Simulation summary

GaScY in P4/nmm, samarium atom occupying an yttrium lattice site (Sm(Y)), 1 in 8
functional: GGA-PBEsol
a-axis length: 4.286 Å
lattice parameter c: 7.641 Å
⟨d⟩ from the doped site to its 13 NNs: 3.437 Å
volume change per atom: 0.731 %

Ag₁₅Pd in P6̄m2, neutral silver self-interstitial (Agᵢ), 32-atom cell
functional: HSE12
electronic DOS in a window of about ±0.4 eV centered on the Fermi energy: 0.215 states/eV per atom

GaPt₂SrGe in P4/nmm, neutral strontium vacancy (V(Sr)), 30-atom cell
functional: HSE
electronic DOS in a window of about ±0.4 eV centered on the Fermi energy: 0.464 states/eV per atom

cubic thallium manganese chloride, neutral chlorine vacancy (V(Cl)), 30-atom cell
functional: r2SCAN+rVV10
remark: doubtful
total magnetic moment per cell: 0.111 Bohr magnetons
largest local spin magnetic moment μ_spin: 4.462 Bohr magnetons

AlNbHf₂ in P4/mmm, neutral aluminum on the hafnium site (Al(Hf)), 32-atom cell, from the pure elements
functional: PET-OMat-S (machine-learned potential)
formation energy: 0.02 eV

Sn₂PdMg₂ in I4₁/amd, (0 0 1) face, 19.6 Å film
functional: HSE
remark: doubtful: it includes the strain energy of another functional's geometry
surface energy: 0.79 J/m²

CuMn2S4 in Fd-3m
functional: GGA-PBEsol
electronic DOS in a window of about ±0.4 eV centered on the Fermi energy: 0.468 states/eV per atom
spin polarisation near the Fermi level: -56.69 %
GH: 46.11 GPa
Young's modulus (Voigt–Reuss–Hill average): 122.0 GPa
elastic stiffness coefficient c11: 174.7 GPa
elastic stiffness coefficient c12: 84.22 GPa

lead dioxide in C2/m
functional: HSE
calculated direct band gap: 0.840 eV

NiVGe in P2₁/m, (0 1 0) face, 10.1 Å film
functional: MACE-MPA-0 (machine-learned potential)
surface energy: 1.97 J/m²

OsCl4 in Cmmm, V substituting for Os, 1 in 6
functional: rVV10
substitution energy E_sub: -3.54 eV

CaSi₃ in I4/mmm, arsenic atom occupying a silicon lattice site (As(Si)) (site 2 of 2), 1 in 48
functional: HSE12
electronic DOS in a window of about ±0.4 eV centered on the Fermi energy: 0.240 states/eV per atom

Ga₅Ba in P6/mmm
functional: GGA-PBEsol
lowest ω_opt(Γ) (< 0 if imaginary): 61.78 1/cm